First-principles data

- monoclinic Au2AsPO8 (space group C2, no. 5), +1.5% biaxial strain in the (001) plane: HSE06@PBE calculated band gap 3.5 eV
- InB2N3 (space group P3m1), -3.6% uniaxial strain along [0001]: PW91 calculated band gap 0.4 eV
- orthorhombic Sn3Co2Fe (space group Cmmm, no. 65), +0.5% uniaxial strain along [100]: PBE calculated band gap 0.0 eV
- Sn3ZrS8, sheet, +2.4% biaxial strain in its plane: r2SCAN calculated band gap 1.2 eV